rev-vdW-DF2 run on Bi8Se5STe6 (Pm) finished: energy of mixing from Bi4Se3Te3 and Bi4S3Te3 in the R3m structure = -0.246 meV/atom